With GGA-PBEsol, we obtain for tetragonal Sn2GeSi in P-4m2 (+3% strain applied along the [001] axis) a bulk modulus of 53 GPa.
Calculations on TiMoGe2 in P4mm with r²SCAN yield a bulk modulus of 161 GPa.
Calculations on rock-salt LiBr with GGA-PBEsol yield a bulk modulus of 29 GPa. In experiments on it, the bulk modulus is 23.83 GPa (rock salt, 300 K, isothermal, from single-crystal elastic constants, ultrasonic pulse).
With GGA-PBEsol, we obtain for tetragonal Cd3STe2 in I-4m2 a bulk modulus of 47 GPa.
With GGA-PBEsol, we obtain for trigonal Zr2VCN2 in P-3m1 (remark: doubtful) a bulk modulus of 270 GPa.
With GGA-PBEsol, we obtain for tetragonal Pt2CuAl in P4/mmm a bulk modulus of 225 GPa.
Calculations on trigonal HfSiC2 in P3m1 (+1.6% equibiaxial strain in (0001)) with GGA-PBEsol yield a bulk modulus of 159 GPa.
Calculations on hexagonal HfWN2 in P-6m2 with PET-OMat-S (machine-learned potential) yield a bulk modulus of 307 GPa.
With GGA-PBEsol, we obtain for rhombohedral NaInSe2 in R-3m (-2.4% equibiaxial strain in (0001)) a bulk modulus of 49 GPa.
Calculations on orthorhombic InGaNAs in Pmm2 with GGA-PBEsol yield a bulk modulus of 92 GPa.
With PET-OMAD-S (machine-learned potential), we obtain for Cu3Au-type Pt3Zn a bulk modulus of 214 GPa.
With r²SCAN, we obtain for hcp Y a bulk modulus of 41 GPa. When it is measured, the bulk modulus is 41.3 GPa (275 K).
With PET-OMAD-S (machine-learned potential), we obtain for cubic Cu4I3Cl in P-43m a bulk modulus of 50 GPa.
With GGA-PBEsol, we obtain for trigonal Sc2AlN3 in P-3m1 a bulk modulus of 226 GPa.
With PET-OMat-S (machine-learned potential), we obtain for L12 LuAl3 in Pm-3m a bulk modulus of 79 GPa.
Calculations on Ga4SbAs3 in P-43m with GGA-PBEsol yield a bulk modulus of 64 GPa.